crystal; system; method; remark; result
vacancy-compensated Mg-doped Pca2₁ Hf₀.₅Zr₀.₅O₂, Mg on 3.12% of cation sites and vacancies on 1.56% of O sites; stress-free, one quasi-random Zr16Hf15MgO63 cell, uniform polarization reversal through the tetragonal structure; PBEsol; not checked against measurements; "polarization switching barrier 45.9 meV per formula unit; energy difference between the reversed and initial states at fixed dopant positions 9.3 meV per formula unit; half the switched polarization along c 50.3 μC/cm²"
vacancy-compensated Al-doped Pca2₁ ZrO₂, Al on 6.25% of cation sites and vacancies on 1.56% of O sites; (111) film at +1% biaxial strain, one quasi-random Zr30Al2O63 cell, lowest unconstrained path found for polarization reversal in 32 formula units; r²SCAN+rVV10; not checked against measurements; polarization switching barrier 24.8 meV per formula unit
vacancy-compensated La-doped Pca2₁ Hf₀.₅Zr₀.₅O₂, La on 6.25% of cation sites and vacancies on 1.56% of O sites; (111) film at +2% biaxial strain, one quasi-random Hf15Zr15La2O63 cell, uniform polarization reversal with the polar and spacer layers swapping roles; PBEsol; not checked against measurements; "polarization switching barrier 25.1 meV per formula unit; energy difference between the reversed and initial states at fixed dopant positions 11.6 meV per formula unit; half the switched polarization along c 39.0 μC/cm²"
O-deficient orthorhombic Pca2_1 ZrO₂ with uncompensated vacancies on 1.56% of the O sites; stress-free, Zr32O63 cell, lowest unconstrained path found for polarization reversal in 32 formula units; r2SCAN; "not checked against measurements; a path that begins at a vacancy wasn't tried"; polarization switching barrier 39.2 meV per formula unit
wurtzite GaN:Ge with 18.8% cation-site substitution and 6.25% of cation sites vacant for charge compensation; stress-free, one quasi-random Ga36Ge9N48 cell, uniform polarization reversal through the layered hexagonal structure; r2SCAN; not checked against measurements; "polarization switching barrier 403.5 meV per formula unit; energy difference between the reversed and initial states at fixed dopant positions 8.0 meV per formula unit; half the switched polarization along c 134.9 μC/cm²"
polar orthorhombic (Pca21) ZrO2 with Y on 12.5% of the cation sites and F on 6.25% of the anion sites; stress-free, one quasi-random Zr28Y4O60F4 cell, uniform polarization reversal through the tetragonal structure; LDA; "not checked against measurements; the tetragonal structure is distorted"; "polarization switching barrier 57.3 meV per formula unit; energy difference between the reversed and initial states at fixed dopant positions 18.2 meV per formula unit; half the switched polarization along c 49.2 μC/cm²"
Pca2₁ ZrO₂ with 6.25% Si on the cation sites; (001) film at -3% biaxial strain, one quasi-random Zr30Si2O64 cell, uniform polarization reversal with the polar and spacer layers swapping roles; HSE06 on r²SCAN+rVV10 geometries; not checked against measurements; polarization switching barrier 43.6 meV per formula unit
wurtzite-type GaN with magnesium substituted on 8.33% and niobium on 4.17% of the cation sites; stress-free, one quasi-random Ga42Mg4Nb2N48 cell, uniform polarization reversal through the layered hexagonal structure; LDA; not checked against measurements; "polarization switching barrier 381.4 meV per formula unit; energy difference between the reversed and initial states at fixed dopant positions 3.5 meV per formula unit; half the switched polarization along c 133.0 μC/cm²"